1. Sb5B24O2N22Br6F (space group P1): rev-vdW-DF2 ΔEf -1.24 eV atom⁻¹
2. LaSc2N3 (space group P1): DFT-r2SCAN ΔEf -1.87 eV atom⁻¹
3. BiIn3Te6 (space group P3m1): r2SCAN+rVV10 ΔEf -0.36 eV atom⁻¹
4. BaSc2Sn3 (space group C2/m): DFT-r2SCAN ΔEf -0.57 eV atom⁻¹
5. Ni2NbSi (space group Pmn2_1): DFT-r2SCAN ΔEf -0.56 eV atom⁻¹
6. Ni3InP5 (space group P2/m): r2SCAN+rVV10 ΔEf -0.34 eV atom⁻¹
7. Mo3Ga2C2 (space group P-6m2), no spin: DFT-r2SCAN ΔEf -0.08 eV atom⁻¹
8. MnInO(AsO4) (space group C2/c): r2SCAN+U+rVV10 ΔEf -1.78 eV atom⁻¹
9. Cu2Ni3O5 (space group C2/m): r2SCAN+U ΔEf -1.05 eV atom⁻¹
10. ScB3S6 (space group P-6): r2SCAN+rVV10 ΔEf -0.78 eV atom⁻¹
11. Sn2Sb2Te5 (space group P-3m1): r2SCAN+rVV10 ΔEf -0.20 eV atom⁻¹
12. YMgAsSe (space group Pmmn): r2SCAN+rVV10 ΔEf -1.59 eV atom⁻¹